Simulation summary

| Compound | experiment | Theory | Calculated band gap E$_{g}$ [eV] |
|---|---|---|---|
| NaCl-type KI | band gap 6.3 eV | GW (G0W0@PBEsol) | 6.18 |